Simulation summary

Compound	Case	Method	Remark	E$_{rem}$, lowest value among the sites found, any ligands sourced from the surface [eV]
Ru(10$\bar{1}$0) + 8.7 Br/nm² (adsorbed on the bare surface)	removal of one surface atom as RuBr4(g), cell area 0.92 nm²	RPBE//r2SCAN+rVV10	not checked against measurements; an upper bound; its electronic state is in doubt; r2SCAN+rVV10's magnetism here may be an artefact	5.01
Rh(100) + 13.9 I/nm² (adsorbed on the bare surface)	removal of one surface atom as RhI4(g), cell area 1.15 nm²	RPBE//r2SCAN+rVV10	not checked against measurements; a rebuilt layer, which a real surface needn't reach; an upper bound; r2SCAN+rVV10's magnetism here may be an artefact	-0.79